Calculated properties

- Ca3Ge3Zn2 (Cmcm): DFT (r2SCAN) plasma frequency 1.22 eV, rms Fermi velocity 3.92 ×10⁵ m/s, resistivity times mean free path 151 ×10⁻¹⁶ Ω m², lowest plasma frequency 0.84 eV, highest plasma frequency 1.62 eV, resistivity times mean free path along best axis 103 ×10⁻¹⁶ Ω m²
- PdSiTi (P2_1/m): DFT (r2SCAN) plasma frequency 1.64 eV, rms Fermi velocity 2.02 ×10⁵ m/s, resistivity times mean free path 40.0 ×10⁻¹⁶ Ω m², lowest plasma frequency 1.16 eV, highest plasma frequency 2.25 eV, resistivity times mean free path along best axis 24.0 ×10⁻¹⁶ Ω m²